Calculations on an O atom (bonded to 1 In and 3 Zn; 2.79 Å from the defect) at an O vacancy holding one H (charge +1; as H on metal; the missing O was bonded to 3 Ga and 1 Zn; nearest metals Ga at 2.1 Å, Zn at 2.2 Å, Ga at 2.4 Å, Ga at 2.5 Å and Ga at 3.1 Å) in amorphous InGaZnO4 of low density (5.53 g/cm³) with r2SCAN (remark: not checked against measurements; a learned potential made the glass; the structure isn't a minimum in HSE06; without the cell's charged background, about 0.2 eV higher per unit of positive charge; with the core hole its sign may differ) yield an initial-state O 1s binding-energy shift (relative to its element's mean in the defect-free film) of 0.28 eV and an initial-state O 1s binding-energy shift (relative to the same atom without the defect) of 0.24 eV.

With r2SCAN, we obtain for an O atom (bonded to 1 In, 1 Ga and 2 Zn; 3.65 Å from the defect) at interstitial H (charge -1; as a hydroxyl; nearest metals Ga at 2.3 Å, In at 2.7 Å, In at 2.7 Å, Zn at 3.1 Å and In at 3.2 Å) in amorphous phase of In-Ga-Zn-O with 3:1:2 cation stoichiometry (remark: not checked against measurements; a learned potential made the glass; metals trap two of the electrons, and in HSE06 such forms are almost never as stable as charge +1; includes a lasting rearrangement of the glass; without the cell's charged background, about 0.2 eV higher per unit of positive charge; with the core hole its sign may differ) an initial-state O 1s binding-energy shift (relative to its element's mean in the defect-free film) of -0.10 eV and an initial-state O 1s binding-energy shift (relative to the same atom without the defect) of -0.13 eV.

With r2SCAN, we obtain for an O atom (bonded to 1 Ga and 3 Zn; to 1 Ga and 2 Zn without the defect; 2.78 Å from the defect) at an O vacancy holding two H (charge 0; as two H on metals; the missing O was bonded to 2 Ga and 1 Zn; nearest metals Ga at 1.8 Å, Zn at 2.0 Å, Zn at 2.5 Å, Zn at 2.6 Å and Zn at 3.5 Å) in a-GaZnO (Ga:Zn = 1:2) (remark: not checked against measurements; a learned potential made the glass; includes a lasting rearrangement of the glass; with the core hole its sign may differ) an initial-state O 1s binding-energy shift (relative to its element's mean in the defect-free film) of -0.27 eV and an initial-state O 1s binding-energy shift (relative to the same atom without the defect) of 0.23 eV.

With r2SCAN, we obtain for an O atom (bonded to 2 In and 1 Ga; 2.47 Å from the defect) at interstitial H (charge -1; as a hydroxyl; nearest metals Ga at 2.7 Å, In at 2.7 Å, In at 2.8 Å, In at 2.9 Å and In at 3.1 Å) in amorphous phase of In-Ga-Zn-O with 2:2:1 cation stoichiometry (remark: not checked against measurements; a learned potential made the glass; metals trap two of the electrons, and in HSE06 such forms are almost never as stable as charge +1; without the cell's charged background, about 0.2 eV higher per unit of positive charge; with the core hole its sign may differ) an initial-state O 1s binding-energy shift (relative to its element's mean in the defect-free film) of -0.13 eV and an initial-state O 1s binding-energy shift (relative to the same atom without the defect) of -0.08 eV.

With r2SCAN, we obtain for an O atom (neighbours Ga at 1.94 Å (which has 6 O), Ga at 1.97 Å (5 O), In at 2.06 Å (5 O); 2.81 Å from the defect) at an O vacancy (charge 0; the missing O was bonded to 2 In and 1 Ga; nearest metals In at 2.2 Å, In at 2.3 Å, Ga at 2.9 Å, In at 3.0 Å and Zn at 3.4 Å) in amorphous phase of In-Ga-Zn-O with 2:3:1 cation stoichiometry (remark: not checked against measurements; a learned potential made the glass; it may ionize in a larger cell; with the core hole its sign may differ) an initial-state O 1s binding-energy shift (relative to its element's mean in the defect-free film) of -0.23 eV and an initial-state O 1s binding-energy shift (relative to the same atom without the defect) of 0.45 eV.

Calculations on the model's only O atom bonded to one Si and one Ti in the amorphous HfO2 in a stack of amorphous HfO2 and amorphous SiO2 between TiN(001) electrodes with 1.7 more O per nm² with PBEsol on r2SCAN geometries (remark: atoms' shifts narrowly missed their lab check; one small model of the interface; the shift's zero is unsure by a few tenths of an eV) yield an initial-state O 1s binding-energy shift (relative to the mean line 3 to 5.5 Å from the metal in the amorphous HfO2) of -0.88 eV.

Calculations on an O atom (bonded to 4 Zn; 3.59 Å from the defect) at an O vacancy holding two H (charge +2; as one H on metal and a hydroxyl; the missing O was bonded to 1 In and 3 Zn; nearest metals Zn at 1.9 Å, Zn at 2.2 Å, In at 2.3 Å, Zn at 2.8 Å and Zn at 3.1 Å) in amorphous In-Zn oxide (In:Zn = 1:5) with r2SCAN (remark: not checked against measurements; a learned potential made the glass; without the cell's charged background, about 0.2 eV higher per unit of positive charge; with the core hole its sign may differ) yield an initial-state O 1s binding-energy shift (relative to its element's mean in the defect-free film) of 0.24 eV and an initial-state O 1s binding-energy shift (relative to the same atom without the defect) of 0.07 eV.

With r2SCAN, we obtain for an O atom (bonded to 1 Ga and 2 Zn; 2.91 Å from the defect) at interstitial H (charge +1; as a hydroxyl; nearest metals Ga at 2.5 Å, Ga at 2.5 Å, In at 2.6 Å, Ga at 2.9 Å and Ga at 3.3 Å) in amorphous phase of In-Ga-Zn-O with 1:2:1 cation stoichiometry (remark: not checked against measurements; a learned potential made the glass; without the cell's charged background, about 0.2 eV higher per unit of positive charge; with the core hole its sign may differ) an initial-state O 1s binding-energy shift (relative to its element's mean in the defect-free film) of 0.02 eV and an initial-state O 1s binding-energy shift (relative to the same atom without the defect) of 0.25 eV.

Calculations on an O atom (bonded to 3 In and 1 Zn; 2.73 Å from the defect) at interstitial H (charge -1; as H on metal; nearest metals Zn at 1.7 Å, In at 1.9 Å, Zn at 2.7 Å, Ga at 2.9 Å and Zn at 3.4 Å) in amorphous phase of In-Ga-Zn-O with 1:1:2 cation stoichiometry with r2SCAN (remark: not checked against measurements; a learned potential made the glass; usually not the lowest form at this charge; includes a lasting rearrangement of the glass; without the cell's charged background, about 0.2 eV higher per unit of positive charge; with the core hole its sign may differ) yield an initial-state O 1s binding-energy shift (relative to its element's mean in the defect-free film) of -0.49 eV and an initial-state O 1s binding-energy shift (relative to the same atom without the defect) of -0.28 eV.

Calculations on an O atom (bonded to 4 In; to 3 In without the defect; 3.99 Å from the defect) at interstitial H (charge -1; as H on metal; nearest metals In at 1.8 Å, In at 1.9 Å, Ga at 2.8 Å, Ga at 3.2 Å and In at 3.5 Å) in a-InGaO (In:Ga = 3:1) with r2SCAN (remark: not checked against measurements; a learned potential made the glass; usually not the lowest form at this charge; without the cell's charged background, about 0.2 eV higher per unit of positive charge; with the core hole its sign may differ) yield an initial-state O 1s binding-energy shift (relative to its element's mean in the defect-free film) of -0.64 eV and an initial-state O 1s binding-energy shift (relative to the same atom without the defect) of 0.36 eV.

With r2SCAN, we obtain for an O atom (bonded to 2 In and 2 Zn; 2.86 Å from the defect) at an O vacancy holding one H (charge +1; as H on metal; the missing O was bonded to 3 In and 1 Ga; nearest metals Ga at 1.9 Å, In at 2.2 Å, In at 2.4 Å, In at 2.5 Å and Ga at 3.4 Å) in amorphous phase of In-Ga-Zn-O with 2:1:2 cation stoichiometry (remark: not checked against measurements; a learned potential made the glass; without the cell's charged background, about 0.2 eV higher per unit of positive charge; with the core hole its sign may differ) an initial-state O 1s binding-energy shift (relative to its element's mean in the defect-free film) of 0.34 eV and an initial-state O 1s binding-energy shift (relative to the same atom without the defect) of 0.06 eV.

Calculations on the model's only O atom bonded to one Al and one Ga in the amorphous Al2SiO5 in a stack of Al2SiO5/GaN(0001) interface with PBEsol on HSE06 geometries (remark: atoms' shifts narrowly missed their lab check; one small model of the interface) yield an initial-state O 1s binding-energy shift (relative to the mean line inside the amorphous Al2SiO5) of -0.87 eV.

Calculations on an O atom (bonded to 4 Zn; 3.01 Å from the defect) at interstitial H (charge -1; as a hydroxyl; nearest metals In at 2.6 Å, Zn at 2.6 Å, In at 2.7 Å, Zn at 2.7 Å and In at 2.8 Å) in amorphous phase of In-Ga-Zn-O with 5:1:6 cation stoichiometry with r2SCAN (remark: not checked against measurements; a learned potential made the glass; the structure isn't a minimum in HSE06; it may ionize in a larger cell; metals trap two of the electrons, and in HSE06 such forms are almost never as stable as charge +1; without the cell's charged background, about 0.2 eV higher per unit of positive charge; with the core hole its sign may differ) yield an initial-state O 1s binding-energy shift (relative to its element's mean in the defect-free film) of 0.45 eV and an initial-state O 1s binding-energy shift (relative to the same atom without the defect) of 0.23 eV.

Calculations on an O atom (bonded to 1 In and 3 Zn; 3.38 Å from the defect) at an O vacancy (charge +2; the missing O was bonded to 3 In and 1 Zn; nearest metals In at 2.3 Å, Zn at 2.5 Å, In at 2.7 Å, In at 3.2 Å and In at 3.3 Å) in a-InZnO (In:Zn = 1:2) with r2SCAN (remark: not checked against measurements; a learned potential made the glass; without the cell's charged background, about 0.2 eV higher per unit of positive charge; with the core hole its sign may differ) yield an initial-state O 1s binding-energy shift (relative to its element's mean in the defect-free film) of 0.19 eV and an initial-state O 1s binding-energy shift (relative to the same atom without the defect) of 0.27 eV.

With r2SCAN, we obtain for an O atom (bonded to 1 In, 1 Ga and 2 Zn; to 3 Zn without the defect; 2.38 Å from the defect) at interstitial H (charge -1; as H on metal; nearest metals Zn at 1.6 Å, Zn at 1.9 Å, Zn at 2.8 Å, Zn at 3.0 Å and In at 3.1 Å) in amorphous In-Ga-Zn oxide (In:Ga:Zn = 2:1:3) (remark: not checked against measurements; a learned potential made the glass; the structure isn't a minimum in HSE06; usually not the lowest form at this charge; without the cell's charged background, about 0.2 eV higher per unit of positive charge; with the core hole its sign may differ) an initial-state O 1s binding-energy shift (relative to its element's mean in the defect-free film) of -0.41 eV and an initial-state O 1s binding-energy shift (relative to the same atom without the defect) of -0.26 eV.

With r2SCAN, we obtain for an O atom (bonded to 2 Ga and 1 Zn; 2.50 Å from the defect) at an O vacancy holding two H (charge 0; as two H on metals; the missing O was bonded to 2 In and 1 Ga; nearest metals In at 1.8 Å, Ga at 1.8 Å, In at 2.3 Å, Ga at 3.1 Å and Ga at 3.2 Å) in amorphous phase of In-Ga-Zn-O with 1:3:2 cation stoichiometry (remark: not checked against measurements; a learned potential made the glass; with the core hole its sign may differ) an initial-state O 1s binding-energy shift (relative to its element's mean in the defect-free film) of 0.26 eV and an initial-state O 1s binding-energy shift (relative to the same atom without the defect) of -0.08 eV.

With r2SCAN, we obtain for an O atom (bonded to 3 In and 1 Zn; 2.60 Å from the defect) at an O vacancy holding two H (charge +2; as one H on metal and a hydroxyl; the missing O was bonded to 3 In and 1 Zn; nearest metals Zn at 1.9 Å, In at 2.1 Å, In at 2.2 Å, In at 2.4 Å and In at 3.6 Å) in amorphous phase of In-Ga-Zn-O with 4:1:1 cation stoichiometry (remark: not checked against measurements; a learned potential made the glass; without the cell's charged background, about 0.2 eV higher per unit of positive charge; with the core hole its sign may differ) an initial-state O 1s binding-energy shift (relative to its element's mean in the defect-free film) of 0.19 eV and an initial-state O 1s binding-energy shift (relative to the same atom without the defect) of 0.35 eV.

With r2SCAN, we obtain for an O atom (bonded to 4 In; 3.02 Å from the defect) at an O vacancy (charge 0; the missing O was bonded to 3 In; nearest metals In at 1.5 Å, In at 1.8 Å, In at 3.0 Å, In at 3.6 Å and In at 3.7 Å) in In2O3 in the amorphous phase (remark: not checked against measurements; a learned potential made the glass; with the core hole its sign may differ) an initial-state O 1s binding-energy shift (relative to its element's mean in the defect-free film) of -0.08 eV and an initial-state O 1s binding-energy shift (relative to the same atom without the defect) of -0.04 eV.

With r2SCAN, we obtain for an O atom (bonded to 2 In, 1 Ga and 1 Zn; 3.71 Å from the defect) at interstitial H (charge -1; as H on metal; nearest metals In at 1.9 Å, In at 1.9 Å, In at 2.9 Å, Zn at 3.3 Å and Ga at 3.4 Å) in amorphous phase of In-Ga-Zn-O with 2:1:1 cation stoichiometry (remark: not checked against measurements; a learned potential made the glass; usually not the lowest form at this charge; without the cell's charged background, about 0.2 eV higher per unit of positive charge; with the core hole its sign may differ) an initial-state O 1s binding-energy shift (relative to its element's mean in the defect-free film) of -0.37 eV and an initial-state O 1s binding-energy shift (relative to the same atom without the defect) of 0.09 eV.

Calculations on an O atom (bonded to 1 In and 2 Ga; 3.05 Å from the defect) at an O vacancy holding one H (charge -1; as H on metal; the missing O was bonded to 3 In and 1 Ga; nearest metals Ga at 2.0 Å, In at 2.3 Å, In at 2.3 Å, In at 2.8 Å and Zn at 3.5 Å) in amorphous phase of In-Ga-Zn-O with 3:2:1 cation stoichiometry with r2SCAN (remark: not checked against measurements; a learned potential made the glass; it may ionize in a larger cell; metals trap two of the electrons, and in HSE06 such forms are almost never as stable as charge +1; includes a lasting rearrangement of the glass; without the cell's charged background, about 0.2 eV higher per unit of positive charge; with the core hole its sign may differ) yield an initial-state O 1s binding-energy shift (relative to its element's mean in the defect-free film) of 0.02 eV and an initial-state O 1s binding-energy shift (relative to the same atom without the defect) of -0.37 eV.

With r2SCAN, we obtain for an O atom (bonded to 1 In and 3 Zn; 2.92 Å from the defect) at an O vacancy (charge 0; the missing O was bonded to 4 Zn; nearest metals Zn at 1.5 Å, Zn at 1.8 Å, Zn at 1.9 Å, Zn at 3.2 Å and Zn at 3.3 Å) in amorphous phase of In-Ga-Zn-O with 1:1:4 cation stoichiometry (remark: not checked against measurements; a learned potential made the glass; with the core hole its sign may differ) an initial-state O 1s binding-energy shift (relative to its element's mean in the defect-free film) of -0.42 eV and an initial-state O 1s binding-energy shift (relative to the same atom without the defect) of -0.19 eV.

Calculations on an O atom (bonded to 1 In and 3 Zn; 3.01 Å from the defect) at an O vacancy (charge 0; the missing O was bonded to 2 In and 1 Zn; nearest metals Zn at 1.6 Å, In at 1.9 Å, In at 2.3 Å, Zn at 2.7 Å and Zn at 3.1 Å) in a-InZnO (In:Zn = 1:3) with r2SCAN (remark: not checked against measurements; a learned potential made the glass; it may ionize in a larger cell; with the core hole its sign may differ) yield an initial-state O 1s binding-energy shift (relative to its element's mean in the defect-free film) of 0.52 eV and an initial-state O 1s binding-energy shift (relative to the same atom without the defect) of 0.22 eV.